1. Pd2CuIn (I4/mmm), (100) surface, 4.1 Å film: DFT-HSE06 calculated E_gap 0.00 eV
2. YFe2GeP (I4mm), (100) surface, 7.7 Å film: DFT-HSE06 calculated E_gap 0.00 eV
3. Pt₄S₃Se₃Te₂ (Cm): r²SCAN+D3(BJ) calculated E_gap 0.00 eV
4. TaNi₅ (Cmmm), (100)-oriented surface, d_slab = 9.0 Å: DFT-r2SCAN calculated E_gap 0.00 eV